DD-RSH-CAM gives the Ar interstitial in cubic InP (space group F-43m) a d_NN(Ar–In) at q = 0 of 2.73 Å.